SCAN+rVV10 run on Ba3CaAg4Se2Te2F4 [I4mm], under biaxial strain of +1.6% in the (001) plane finished: strain energy = 1.954 meV/atom, mean in-plane stress σ_∥ (positive = tensile) = 0.892 GPa
GGA-PBEsol run on Rb2Cu2STe [Amm2], -1.5% uniaxial deformation along [010] finished: strain energy = 0.690 meV/atom, uniaxial stress (+ tensile, − compressive) = -0.286 GPa
GGA-PBEsol run on BaLaZnNbO6 [P1], -3% uniaxial strain along [001], other dimensions held finished: strain energy = 10.20 meV/atom, uniaxial stress (+ tensile, − compressive) = -8.308 GPa
HSE run on Ba4Mg4AsP3O2 [Amm2], under biaxial strain of -3% in the (010) plane (remark: doubtful: two programs disagree under PBEsol) finished: strain energy = 18.04 meV/atom
PET-OMAD-S (machine-learned potential) run on KNbS3 [Amm2], ε = -3.6% along [001], all other strain components zero finished: strain energy = 6.170 meV/atom, uniaxial stress (+ tensile, − compressive) = -2.555 GPa
r²SCAN run on cubic perovskite TlNiF3, under biaxial strain of -1% in the (110) plane finished: strain energy = 1.316 meV/atom, mean in-plane stress σ_∥ (positive = tensile) = -1.579 GPa
r²SCAN+SOC run on Sn3Ge2Si7 [P3m1], under biaxial strain of +1% in the (11-20) plane finished: strain energy = 2.477 meV/atom, mean in-plane stress σ_∥ (positive = tensile) = 1.634 GPa
HSE run on SrCuMnGe2 [I-4m2], +2% uniaxial deformation along [001] (remark: doubtful) finished: strain energy = 2.159 meV/atom, uniaxial stress (+ tensile, − compressive) = 1.661 GPa
GGA-PBEsol run on ordered Cd0.6Zn0.4Te [Cm], under biaxial strain of +1.6% in the (100) plane finished: strain energy = 3.372 meV/atom, mean in-plane stress σ_∥ (positive = tensile) = 1.131 GPa
PET-OMat-S (machine-learned potential) run on Mn2Co3Al [Cmmm], -0.5% uniaxial strain along [001] finished: strain energy = 0.139 meV/atom, uniaxial stress (+ tensile, − compressive) = -0.791 GPa
rev-vdW-DF2 run on In5Ga3Te4Se4 [P3m1], -1.5% biaxial strain in the (0001) plane, other dimensions held finished: strain energy = 3.652 meV/atom, mean in-plane stress σ_∥ (positive = tensile) = -1.203 GPa
r²SCAN run on InSb (indium monoantimonide) [Pmna], -1.5% uniaxial deformation along [001] (remark: doubtful) finished: strain energy = 1.345 meV/atom